With r²SCAN, we obtain for the (100) surface of Ta6WMnFe8Sb8 (F-43m) a surface energy of 2.10 J/m2.